Computed values

Formula & Symmetry & Case & Method & Remark & Result \\
\hline
bilayer of boron phosphide on WSSe (S-W-Se from the bottom) midway between AbA Bc and AbA Ca stacking & - & stacking notation starts at the bottom, capitals mark anions, common in-plane lattice imposed on the layers & optB86b-vdW & not checked against measurements & Δφ (electrostatic potential in vacuum, above minus below) 818.0 mV \\
In_3 on bare Ge(100)-p(2×2) featuring buckled surface dimers, no passivation & - & adsorbed without reacting with the surface & rev-vdW-DF2 & the same calculation in r2SCAN+rVV10 missed its lab check; may include a change of the surface itself & energy of the non-flat (heaped or upright) geometry referenced to the flat-lying geometry 1.02 eV \\
monoclinic Ga2O3 & - & Pd on the Ga site, 6-coordinate Ga site, mean Ga–O bond length 2.00 Å, spin-only moments 1 μB (charge 0) and 2 μB (charge -1) & HISS & the host also self-traps holes; such barriers missed their lab check, and real ones can be far lower & Marcus barrier for valence-band hole capture by the -1 charge state 0.77 eV \\
amorphous Ga-Zn mixed oxide with a molar Ga-to-Zn ratio of 2:1 & - & Ga atom (bonded to 4 O; 3.65 Å from the defect) at an O vacancy (charge +2; the missing O was bonded to 2 Ga and 1 Zn; nearest metals Ga at 2.3 Å, Zn at 2.3 Å, Ga at 2.4 Å, Ga at 3.1 Å and Ga at 3.4 Å) & r²SCAN & not checked against measurements; a learned potential made the glass; without the cell's charged background, about 0.2 eV higher per unit of positive charge; with the core hole its sign may differ & Ga 1s binding energy shift in the initial-state approximation, relative to the Ga mean in the pristine film 0.41 eV; change in the atom's initial-state Ga 1s binding energy on introducing the defect 0.61 eV \\
HfZrO4 & Pc & Sc on Hf's site next to Ti on Hf's site, polar orthorhombic phase, Hf and Zr in alternate (001) planes, charge 0, spin 1/2, about C1 symmetry, nucleus: O with 1 Ti at 1.86 Å, 1 Zr at 2.26 Å and 1 Hf at 2.41 Å, 2.4 Å from the atom with the most spin & PBEsol on HSE06 geometries & a lower, rearranged state exists & ¹⁷O isotropic hyperfine coupling constant -16.6 MHz; ¹⁷O dipolar hyperfine coupling T (A∥ = a_iso + 2T) -32.7 MHz; local spin population from Voronoi analysis 0.213 electrons \\
gas-phase dissociative electron attachment e⁻ + PMe2(tBu) → PMe2 + tBu⁻ & - & - & r²SCAN-D4//ωB97X-D3(BJ) & not checked against measurements & thermochemical threshold Eth(0 K) 2.64 eV \\
Ni3Al & Pm-3m & antisite disorder, long-range order parameter 0.00, where 1 is ordered and 0 random, begun with parallel moments & LDA on PBEsol geometries & any ferromagnetism of this host is weak, and may not be real & average magnitude of the atomic magnetic moments 0.01 μB; largest absolute magnetic moment on any atom 0.23 μB \\
WSi2 & I4/mmm, #139 & vacancy-mediated migration of Re, substitutional on the W site, paired with V_W & r²SCAN & not checked against measurements; a structure wasn't relaxed in its final electronic state; an upper bound; activation energies built on it missed their lab check & activation energy for migration within the (001) plane 7.11 eV; upper bound on the barrier to 3D long-range migration, Em 9.73 eV; E_saddle,max (solute hops) − E_min (solute–vacancy pair) 6.72 eV \\
zinc-blende CdTe & F-43m & Co on Cd's site, with the pure elements as reservoirs & rev-vdW-DF2 with HSE06 band edges & not checked against measurements & formation energy (EF = Eg/2) 1.55 eV; ground-state defect charge for EF − EV = Eg/2 0.00 e \\
diffusion of the W self-interstitial along the coincidence interface of tetragonal WSi2(110) with Ta-terminated WC-type TaN(0001) & - & matched at 4:9 surface cells, rotated by 0.2°, TaN strained by 3.1% and 2.3% & r²SCAN & this method missed its lab check; an idealized interface; may depend on the cell's width; the defect's lowest form includes an antisite, and might come apart; a path might leave an antisite behind & diffusion barrier along [-111] 3.24 eV; in-plane diffusion barrier normal to [-111] 3.24 eV; minimum migration barrier over directions, relative to the bulk value 1.59 eV; migration barrier in the easiest direction minus the bulk's, plus the segregation energy -3.00 eV \\
cubic BAs & - & Si on the B site complexed with H in an interstitial position, charge 0, C3v symmetry, local vibrational mode: the 3rd highest of 4, mostly of atoms other than the defect's H, 2-fold degenerate, in a phonon gap & r²SCAN & its lab check passed, but had no case like this & harmonic wavenumber ν̃ 516 1/cm; harmonic wavenumber for a supercell of 64 lattice sites with single-k-point sampling 512 1/cm \\
(111)-oriented bixbyite In2O3 with a bare surface & - & O atom (bonded to O and In of the surface) of adsorbed atomic O, 0.56 nm⁻² coverage & r²SCAN ΔSCF on r²SCAN+rVV10 geometries & a bond of the surface opens & O 1s binding energy (referenced to the vacuum level of the adsorbate-free surface, calibrated to one measured line) 535.68 eV; ΔBE(O 1s) vs. the substrate peak 0.74 eV; ΔBE_initial(O 1s) vs. substrate peak 0.11 eV; O 1s XPS shift due to final-state effects, measured from the substrate's own peak 0.63 eV \\
clean Si(001)-2×1 & - & band of the symmetric Si-Cl stretch of Cl bonded to Si (mixed with the Si-Si stretch of Si bonded to three Cl and Si; the higher in wavenumber of 2 such; one mode per cell) at the reacting site after the step SiHCl3(g) → SiCl3* + H* (at the two atoms of one dimer (bare Si and bare Si)), 2.4 nm² cell & GGA-PBEsol & not checked against measurements; the product may have lower forms & absolute IR intensity A per cell (E-field perpendicular to the surface) 12 km/mol \\
Ta & Im-3m, #229 & Nb solute substituting for Ta at the edge dislocation with Burgers vector 1/2⟨111⟩, dislocation with b = 1/2⟨111⟩ lying along ⟨112⟩ in the (110) slip plane, defect–image distance 8.0 Å along the line & RPBE on PBEsol geometries & the same calculation in r2SCAN missed its lab check & segregation energy to the dislocation, sign chosen so that positive means attraction 0.06 eV \\
orthorhombic PbZrO3 & - & Hf on the Pb site, Wyckoff site 4g, coordinated by 4 O atoms, average bond length 2.50 Å, chemical potentials set to those of the pure elements & r²SCAN with HSE06 band edges & not checked against measurements & formation energy (EF = Eg/2) -4.95 eV; ground-state defect charge for EF − EV = Eg/2 2 e \\
amorphous Ga-Zn mixed oxide with a molar Ga-to-Zn ratio of 1:1 & - & O atom (bonded to 1 Ga and 2 Zn; 3.34 Å from the defect) (the higher in shift of 2 such) at an O vacancy (charge 0; the missing O was bonded to 1 Ga and 3 Zn; nearest metals Zn at 1.5 Å, Zn at 1.6 Å, Zn at 1.9 Å, Ga at 1.9 Å and Zn at 3.7 Å) & r²SCAN & not checked against measurements; a learned potential made the glass; with the core hole its sign may differ & O 1s binding energy shift in the initial-state approximation, relative to the O mean in the pristine film -0.09 eV; change in the atom's initial-state O 1s binding energy on introducing the defect -0.03 eV \\